First-principles data

| formula | symmetry | method | E_f [eV atom⁻¹] |
|---|---|---|---|
| OsSbTe | P21/c | r2SCAN+rVV10 | -0.1 |